Computed values

## tetragonal NbPd3(001)/tetragonal GeO2(100) stack, fit 2
r2SCAN+rVV10 results
shortest nearest-neighbor distance across the interface: 1.79 angstrom
interface dipole potential step ΔV: -0.982 eV

## PtTeS/WS2 van der Waals heterostructure
r2SCAN+rVV10 results
adhesion energy: 16.3 meV/Å²
van der Waals gap: 3.36 angstrom
potential step due to the interface dipole: 0.119 eV

## cubic InSb(110)/rhombohedral RbNdO2(10-14) stack
r2SCAN+rVV10 results
separation work: 0.487 J m⁻²
shortest nearest-neighbor distance across the interface: 2.11 angstrom
interface dipole potential step ΔV: 1.93 eV

## junction between Hg0.375Zn0.625S0.25Te0.75 and MgS on ZnSe0.55Te0.45(001)
HSE06+SOC results
conduction-band edge of MgS above that of Hg0.375Zn0.625S0.25Te0.75: 1.01 eV
valence-band edge of Hg0.375Zn0.625S0.25Te0.75 above that of MgS: 2.49 eV
calculated E_g(Hg0.375Zn0.625S0.25Te0.75): 0.814 eV
calculated E_g(MgS): 4.32 eV

## Mg2ZnSeS2 (Cmc21)
r2SCAN results
bulk modulus K: 61 GPa

## Hf6RuSb2 (P-62m)
r2SCAN results
bulk modulus K: 133 GPa

## Fm-3m Rh2P(110) on Pm-3m NbRh3(110)
r2SCAN+rVV10 results
separation work: 4.39 J m⁻²
shortest nearest-neighbor distance across the interface: 2.15 angstrom
work function of Rh2P minus that of NbRh3: 0.806 eV

## hexagonal CdS(10-10) on a cubic BaSnO3(100) substrate
r2SCAN+rVV10 with HSE06 band edges results
valence-band edge of CdS above that of BaSnO3: 1.65 eV
conduction-band edge of CdS above that of BaSnO3: 1.26 eV

## R-3c Cr2O3(01-12) on Pcca BiGaO3(001)
r2SCAN+rVV10 results
separation work: 1.55 J m⁻²
shortest nearest-neighbor distance across the interface: 1.88 angstrom
interface dipole potential step ΔV: -1.48 eV

## Fm-3m CaO(100) on Pm-3m SrTiO3(100)
r2SCAN+rVV10 with HSE06 band edges results
valence-band edge of CaO above that of SrTiO3: -0.730 eV
conduction-band edge of CaO above that of SrTiO3: 1.25 eV

## R-3m Sb(0001) on Pnma MoO3(100)
r2SCAN+rVV10 results
remark: this method failed a lab check: work of separation
separation work: 0.406 J m⁻²

## Zr3P (Cmcm), (021) surface
r2SCAN results
surface formation energy: 1.83 J m⁻²